Simulation summary

## SrZnGe₂O₆ in R-3
HSE06 results
calculated E_gap: 4.81 eV

## SrCu₂SiS₄ in P-42c, P = 6 GPa
mBEEF results
calculated E_gap: 1.46 eV
lab value: SrCu2SiS4 (trigonal) at ambient pressure: band gap = 3.4 eV

## Cu2HfP2 in P-3m1, -0.5% biaxial strain in the (0001) plane
PBEsol results
calculated E_gap: 0.00 eV

## CoPtNi₃Al₃ in Amm2, (010)-plane biaxial strain: +1.5%
HSE06 results
calculated E_gap: 0.00 eV

## CoNiAl₂ in Fm-3m
r2SCAN results
calculated E_gap: 0.00 eV

## GeTiO₃ in P4mm, in the unit cell of GeZrO₃
HSE06 results
calculated E_gap: 2.87 eV

## PtSeO₄ in Cmcm
LDA results
calculated E_gap: 0.34 eV

## MgCd₂HgS₄ in I-42m, -0.8% axial strain in the [100] direction
PBE0-1/3 results
calculated E_gap: 3.40 eV